Calculated properties

compound	system	functional	remark	result
gaseous GeF2	name: difluorogermylene	B2GP-PLYP-D3(BJ)//ωB97X-D3(BJ)	-	vertical ionisation energy (VIE) 11.86 eV
Ru(CO)* ⟶ Ru* + CO* dissociation on the Al-terminated (100) facet of RuAl	-	rev-vdW-DF2	this method missed its lab check	activation energy from the adsorbed reactant 1.91 eV
Si(001)-(2×1) with all other surface sites capped by H	reaction Si2H6(g) → Si2H5* + H* (dissociative adsorption) at the two atoms of one dimer (bare Si and bare Si), 2.36 nm² surface cell	r2SCAN+rVV10	-	R(Si-Si) in the transition-state geometry, new bond 2.86 Å; R(H-Si) in the transition-state geometry, new bond 1.60 Å; transition-state interatomic distance of the Si–H bond broken in the reaction 1.72 Å; lower bound on the TS imaginary frequency 126 cm^-1
(130) twin interface in monoclinic HfO<sub>2</sub>	-	r²SCAN	a lower structure may exist	r<sub>min</sub>(Hf–Hf) 3.26 Å; shortest hafnium-oxygen distance 1.94 Å; r<sub>min</sub>(O–O) 2.31 Å
amorphous In-Ga-Zn oxide (In:Ga:Zn = 5:1:3)	O vacancy (charge +1; the missing O was bonded to 1 Ga and 2 Zn; nearest metals Ga at 1.8 Å, Zn at 2.0 Å, Zn at 2.2 Å, In at 2.9 Å and Ga at 3.4 Å)	LAK on r2SCAN geometries	not checked against measurements; a learned potential made the glass; this form is never the stable one in HSE06	overall ESR hyperfine broadening from In, Ga and H nuclei (standard deviation σ) 37.6 mT; square root of the second central moment of the full EPR spectrum due to In, Ga and H hyperfine interactions without the nucleus contributing most 7.6 mT; spin participation ratio (as a fraction of a cell of about 170 atoms) 0.066
clean Si0.5Ge0.5(001)-2×1	band of the Si-H stretch of SiH bonded to Ge and two Si (one mode per cell) at the reacting site after the step AsH3(g) → AsH2* + H* (at the two atoms of one dimer (bare Si and bare Si)), cell area 2.5 nm²	GGA-PBEsol	the product may have lower forms	average bond length for the stretching mode 1.506 Å
NH<sub>2</sub>- and NH-covered beta-phase Si<sub>3</sub>N<sub>4</sub>(0001) (6.0 and 6.0 per nm², respectively)	Cl atom (in Cl4H5HfN3Ta; bonded to Ta; Cl-Ta 2.42 Å; one of 3 alike) of the adsorbed product of the step Hf-N-H* + TaCl5 → Hf-N-TaCl4* + HCl (earlier: HfCl4 binds at N-H and loses Cl as HCl, then NH3 replaces the grafted group's Cl with NH2, releasing HCl (three times)), adsorption density 0.67 nm⁻²	r2SCAN on r2SCAN+rVV10 geometries	the product may have lower forms	Cl Bader charge (ground state) -0.65 e; q<sub>Bader</sub>(Cl) with the core hole (hole charge included) 0.04 e; increase in the adsorbate's Bader electron population with the core hole (an overestimate of the charge transfer) 0.13; max–min spread in initial-state Cl 2p3/2 chemical shifts among like atoms 0.31 eV
He + Si system (two neutral atoms in free space)	lowest-lying state found, measured from the free-atom dissociation limit	scalar-relativistic CCSD(T)	not checked against measurements	pair interaction energy at an interatomic distance of 1.2 Å 3.694 eV; pair interaction energy at an interatomic distance of 1.3 Å 2.511 eV; pair interaction energy at an interatomic distance of 1.4 Å 1.768 eV; pair interaction energy at an interatomic distance of 1.5 Å 1.281 eV; pair interaction energy at an interatomic distance of 1.6 Å 0.945 eV; pair interaction energy at an interatomic distance of 1.8 Å 0.522 eV
vacuum-separated ZrO<sub>2</sub> (100) slab containing 6 cation planes and constructed from the antipolar orthorhombic structure (space group Pbca)	Miller indices referred to a 10.1 × 5.3 × 5.1 Å cell, 1 HCl adsorbed per 27 Å² surface cell on each side	HSE06 on r2SCAN+rVV10 geometries	not checked against measurements; sensitive to the arrangement of H; the k-mesh can miss a band edge	average ionization potential of the two surfaces 8.46 eV; mean of the top- and bottom-surface EAs 3.67 eV; calculated band gap (counting any surface states) 4.80 eV
wurtzite Al<sub>0.75</sub>Sc<sub>0.25</sub>N in which Be replaces 18.8% of the cations and 6.25% of the N sites are left vacant for charge compensation	zero stress, one Al<sub>27</sub>Sc<sub>12</sub>Be<sub>9</sub>N<sub>45</sub> special quasirandom structure (SQS)	r²SCAN	-	ε<sub>11</sub>^S (static, ⊥ c) 9.35; low-frequency dielectric constant for E ∥ c, clamped cell 14.26
amorphous indium zinc oxide with an atomic In:Zn ratio of 5:1	In atom (neighbours O at 2.08, 2.13, 2.22 and 2.22 Å; H at 1.84 Å; nearest metal Zn at 2.97 Å; 1.84 Å from the defect) at an O vacancy holding one H (charge +1; as H on metal; the missing O was bonded to 4 In; nearest metals In at 2.0 Å, In at 2.2 Å, In at 2.8 Å, In at 3.0 Å and In at 3.6 Å)	LAK on r2SCAN geometries	such values missed their lab check, which had only other elements; a learned potential made the glass	quadrupole coupling constant C_Q of ¹¹⁵In -155 MHz; electric-field-gradient (EFG) asymmetry η 0.46
adsorbate-free GaN(10-10)	reaction HfCl4 → HfCl3* + Cl* (dissociative adsorption), 0.99 nm² surface cell	transition-state theory on HSE06-D3(BJ)//r2SCAN+rVV10	r2SCAN+rVV10 missed its lab check on barriers	log₁₀ of the first-order rate constant for reaction from the adsorbed state, in s⁻¹, at 100 °C 8.5; log₁₀ of the first-order rate constant for reaction from the adsorbed state, in s⁻¹, at 200 °C 9.4; log₁₀ of the first-order rate constant for reaction from the adsorbed state, in s⁻¹, at 300 °C 10.1; log₁₀ of the first-order rate constant for reaction from the adsorbed state, in s⁻¹, at 400 °C 10.5
surface dissociation step SiHSiH(ad) → 2 SiH(ad) on ruthenium(10-15)	-	harmonic transition-state theory on r2SCAN+rVV10//rev-vdW-DF2	the same calculation in rev-vdW-DF2 missed its lab check on barriers	log₁₀(k_−1/s⁻¹), reverse step, per site with θ = 1 for each reacting adsorbate, T = 300 °C 2.3
W(110) (clean surface)	reaction Mo(PhEt)2 → C16H19Mo* + H* (by C-H scission; Mo(PhEt)2 = bis(ethylbenzene)molybdenum) at a full inhibitor layer of butanal (bound by butanal → C4H7O* + ½ H2; 4.0 per nm²), less one molecule per cell,, in-plane cell area 1.48 nm², pressure of the gas 10 Pa	transition-state theory on optB88-vdW//r2SCAN+rVV10	not checked against measurements; assumes that the H is carried off; with estimated vibrations	log10(r<sub>net</sub> / s⁻¹) per site at 150 °C, competing reactions neglected 4.2; log10(r<sub>net</sub> / s⁻¹) per site at 250 °C, competing reactions neglected 4.0; log10(r<sub>net</sub> / s⁻¹) per site at 350 °C, competing reactions neglected 3.3
SiH<sub>2</sub>OC(CH<sub>3</sub>)(CHC(CH<sub>3</sub>)(O)) adsorbed on Si-terminated NiSi<sub>2</sub>(111)	-	rev-vdW-DF2	-	shortest O–Si bond length between adsorbate and surface 1.69 Å; shortest C–Si bond length between adsorbate and surface 2.01 Å; shortest bond from adsorbate Si to surface Si 2.37 Å; d<sub>max</sub>(C-C) within the adsorbate 1.53 Å; r<sub>max</sub>(C–O), adsorbate-internal bonds 1.43 Å; O–Si bond length in the adsorbate 1.66 Å
breaking of the Si-O bond in a cluster model of SiO<sub>2</sub>, Si(OSiH<sub>3</sub>)<sub>2</sub>(OH)-OSiH<sub>3</sub>, by aqueous H<sub>2</sub>O<sub>2</sub> along a pathway that preserves the latter's O-O bond	3 additional explicit water molecules, 1 M etchant, associative mechanism	r2SCAN-D4/SMD//B3LYP-D4	this method missed its lab check; in ωB97M-V/SMD it lies below a neighboring minimum, so is no barrier from that side	free energy of TS1 (Si–O formation with H transfer) relative to the isolated reactants at 25 °C 61.3 kJ/mol
cubic TaN(100) + 15.6 Cl/nm² (adsorbed on the bare surface)	removal of one surface atom as TaCl(g), 0.77 nm² surface cell	RPBE//r2SCAN+rVV10	not checked against measurements; a rebuilt layer, which a real surface needn't reach; an upper bound; r2SCAN+rVV10's magnetism here may be an artefact; the slab may be too thin; the starting surface has a lower form	lowest removal energy found among the sites, with any ligands supplied by the surface 6.44 eV
a single Si adatom on bare C54-TiSi2(001)	-	transition-state theory on rev-vdW-DF2 with r2SCAN+rVV10's prefactor	the same calculation in r2SCAN+rVV10 missed its lab check on barriers; the thin slab distorts; the surface is metastable, as it has a lower form	hopping rate per path in the second easiest direction at 25 °C 0.0028 s⁻¹; hopping rate per path in the second easiest direction at 100 °C 3.3 s⁻¹; hopping rate per path in the second easiest direction at 250 °C 11000 s⁻¹; hopping rate per path in the second easiest direction at 400 °C 960000 s⁻¹
loss of one H from SiH<sub>3</sub>OC(CH<sub>3</sub>)(CHC(CH<sub>3</sub>)(O))* to form SiH<sub>2</sub>OC(CH<sub>3</sub>)(CHC(CH<sub>3</sub>)(O))* and H* on molybdenum (110)	-	harmonic transition-state theory on r2SCAN+rVV10//rev-vdW-DF2	the same calculation in rev-vdW-DF2 missed its lab check on barriers; it probably has a faster way to split	log₁₀(k_−1/s⁻¹), reverse step, per site with θ = 1 for each reacting adsorbate, T = 300 °C 8.9; log10 of the reaction probability per gas-surface collision at 300 °C 0.0
tetragonal barium titanium oxide	aluminum in an interstitial position (Al<sub>i</sub>)	DD-RSH-CAM	the perfect host is probably unstable at 0 K; this charge state isn't settled	shortest Al–O bond length, q = +3 1.77 Å; shortest Al–O bond length, q = +2 1.77 Å
O on N's site in a stack of amorphous Al2O3 between TiN(001) electrodes with 5.2 more O per nm²	in the electrode's outer plane at interface 1, at a site bonded to 5 Ti, 8.6×10¹³ per cm²	HSE	one site in one model	net Bader charge of the O atom -1.41 e
P42/nmc HfO<sub>2</sub> containing 12.5 cation% La, 6.25 cation% Ce and compensating vacancies on 3.12% of O sites	zero stress, one Hf<sub>26</sub>La<sub>4</sub>Ce<sub>2</sub>O<sub>62</sub> special quasirandom structure (SQS)	r²SCAN	not checked against measurements; the tetragonal cell is distorted, and is tetragonal only on average	shortest edge length of the pseudo-cubic unit cell 5.142 Å; intermediate pseudo-cubic cell parameter 5.191 Å; largest of the three pseudocubic cell lengths 5.291 Å
In-doped wurtzite Al<sub>0.83</sub>Sc<sub>0.17</sub>N with In on 12.5% of cation sites	no applied stress, one quasirandom Al<sub>34</sub>Sc<sub>8</sub>In<sub>6</sub>N<sub>48</sub> supercell, single-domain homogeneous reversal by way of the h-BN-type structure	GGA-PBEsol	the same calculation in r2SCAN+rVV10 missed its lab check; real films switch at far lower fields	E<sub>c</sub> (intrinsic, max. path slope, forward) 19.9 MV/cm; intrinsic coercive field for backward switching, from the steepest slope of the energy path 20.3 MV/cm
Ge(111) surface covered with adsorbed hydrogen	reaction H* + H* → H2(g) (recombinative desorption) at two neighbouring top atoms (Ge-H and Ge-H), 1.25 nm² surface cell	HSE06-D3(BJ)//r2SCAN+rVV10	r2SCAN+rVV10 missed its lab check on barriers	activation energy barrier (E<sub>a</sub>) 1.86 eV; E<sub>a</sub>,rev (from adsorbed products) 0.19 eV